Computed values

BaZn2Sb2 [P-3m1], (11-20) surface, 9.1 Å film by GGA-PBEsol → surface energy per unit area 0.44 J/m2
ordered CoPTe$_{0.25}$Se$_{0.75}$ [Pc] by HSE06 hybrid DFT → formation energy -0.44 eV per atom
hafnium tungsten oxide Hf$_{3}$WO$_{8}$ [P2] by HSE06 hybrid DFT → density of states N(E) averaged over approximately E$_{F}$ ± 0.4 eV 0.128 states/eV per atom
GaSc2Al2N5 [C2/m] by GGA-PBEsol → theoretical E$_{gap}$ 1.16 eV
ScAsSe [Pnma], (001) surface, 18.1 Å film by DFT-LDA (remark: doubtful: it includes the strain energy of another functional's geometry) → surface energy per unit area 0.91 J/m2
CrPt$_{2}$Pd intermetallic [P4/mmm], Mn substitutional on Cr (MnCr), 1 out of 8 by r2SCAN meta-GGA → cell parameter a 3.897 Å, unit-cell edge length c 3.885 Å, average distance from the impurity site to the 12 nearest atoms 2.760 Å, relative variation of the volume per atom 0.132 %
La6P5S [C2/m], neutral La vacancy (site 2 of 2), 36-atom cell, from the pure elements by GGA-PBEsol → energy of formation 5.89 eV
ordered Hf$_{1.5}$Zr$_{0.5}$Ni$_{2}$GaBi [C2] by SG4 → hole effective mass m$_{h}$* harmonically averaged over directions 0.568 m_0
Mg4ScRh5 [P4/mmm], Ca substituting for Mg (next to 5 Mg, 8 Rh and 1 Sc), 1 in 16 by GGA-PBEsol → energy of substitution 0.70 eV
Hf2Zn3In [Fmmm], neutral Hf-on-In antisite, 36-atom cell by vdW-DF3-opt2 → density of states N(E) averaged over approximately E$_{F}$ ± 0.4 eV 0.544 states/eV per atom
Se$_{4}$TeV [C2/m], nanosheet, 4-layer by rVV10 → density of states N(E) averaged over approximately E$_{F}$ ± 0.2 eV 0.376 states/eV per atom, spin polarization near E$_{F}$ 71.71 %, maximum spin magnetic moment on a single atom 1.325 μB
Ag6Al [R-3], neutral Ag-on-Al antisite, 28-atom cell by GGA-PBEsol → density of states N(E) averaged over approximately E$_{F}$ ± 0.4 eV 0.276 states/eV per atom
LaAg$_{3}$In$_{2}$ intermetallic [P6$_{3}$/mmc] by HSE06 hybrid DFT → theoretical E$_{gap}$ 0.00 eV
ordered Hf$_{0.5}$Zr$_{0.5}$NiGe$_{2}$ [P4mm], W substitutional on Zr (WZr), 1 out of 4 by MS0 → density of states N(E) averaged over approximately E$_{F}$ ± 0.4 eV 0.614 states/eV per atom
Ni$_{7}$Al$_{3}$ intermetallic [C2/m], (010) surface, t$_{film}$ = 3.6 Å by GGA-PBEsol → theoretical E$_{gap}$ 0.00 eV
Ta3WSe8 [Cm], sheet, 2 layers by HISS → work function φ 5.66 eV
ScZr12Zn3 [P4/mmm], Hf substituting for Zr (site 3 of 5), 1 in 24 by r2SCAN meta-GGA → density of states N(E) averaged over approximately E$_{F}$ ± 0.4 eV 1.000 states/eV per atom
Ru$_{2}$CoAl$_{3}$ intermetallic [P4/nmm], neutral C in an interstitial position (C$_{\mathrm{i}}$), 24-atom simulation cell by GAM → density of states N(E) averaged over approximately E$_{F}$ ± 0.4 eV 0.482 states/eV per atom
cadmium zinc sulfide Cd$_{2}$Zn$_{5}$S$_{7}$ [R3m], N substitutional on S (NS) (site 5 of 7), 1 out of 21 by HSE06 hybrid DFT → theoretical max. energy gap near E$_{F}$ 2.395 eV, theoretical energy gap between occupied and unoccupied states 0.000 eV
Cs$_{3}$PSSe$_{2}$ [Cm] by HSE06 hybrid DFT → crystal density 3.817 g/cm^3, ⟨d$_{NN}$⟩ 2.746 Å, average nearest-neighbor distance for sulfur atoms 2.081 Å, average nearest-neighbor distance for selenium atoms 2.281 Å
GePtSi$_{2}$Zr$_{2}$, thin film exposing the (100) face, ~8 Å thick, indexed on the ordered crystal's axes, outermost Ge replaced by Ti by GGA-PBEsol → net magnetic moment μ 0.13 μB per atom
half-Heusler BiPdY by WC (remark: doubtful: the result may owe much to the strain of another method's geometry) → theoretical energy gap between occupied and unoccupied states 0.000 eV
Fe2Al3Si [Fd-3m], Cu substituting for Al, 1 in 12 by r2SCAN meta-GGA → energy of substitution 0.63 eV
As$_{2}$CaGe$_{2}$ [R-3m] by PET-MAD-S 1.6 (machine-learned potential) (remark: doubtful: it includes the strain energy of another functional's geometry) → formation energy -0.46 eV per atom